First-principles data

When Ti2Au (I4/mmm) is calculated with OFR2, the D(E) averaged from about 0.2 eV below to about 0.2 eV above EF is 0.462 states/eV per atom and the average Fermi velocity is 3.815 10⁵ m/s.